Calculated properties

ReS4W, free-standing 2D crystal; LDA; N(E) within ~0.2 eV of E_F 0.465 states/eV per atom
HfTe2 (P-3m1), at 8 GPa; LDA (VWN); N(E) within ~0.2 eV of E_F 0.353 states/eV per atom; average Fermi velocity 6.472 10⁵ m/s
PdPt3 (Pm-3m); r2SCAN; N(E) within ~0.2 eV of E_F 1.691 states/eV per atom
CoNiGeSi (Pmn21); TPSS; N(E) within ~0.2 eV of E_F 0.332 states/eV per atom
PdPtSn8 (C222); PBEsol; N(E) within ~0.2 eV of E_F 0.362 states/eV per atom
CaLi4MgSi2 (R3m), -2% equibiaxial strain in (0001); r2SCAN; N(E) within ~0.2 eV of E_F 0.151 states/eV per atom
WC-type niobium nitride (P-6m2), (10-10) plane strained biaxially by -3.6%, remaining dimensions unchanged; LDA; N(E) within ~0.2 eV of E_F 0.130 states/eV per atom; strain energy per atom 84.93 meV/atom; direction-averaged in-plane stress σ_ip (positive for tension) -38.23 GPa
AuPd (R-3m), -1.5% equibiaxial strain in (10-10); r²SCAN+rVV10; N(E) within ~0.2 eV of E_F 0.581 states/eV per atom; average Fermi velocity 5.417 10⁵ m/s; strain energy per atom 5.375 meV/atom; direction-averaged in-plane stress σ_ip (positive for tension) -3.609 GPa